Computed values

With LAK, we obtain for a (1 0 0)-oriented LiC surface (space group Immm, #71) (thickness t = 7.3 Å) an electron affinity of 2.3 eV.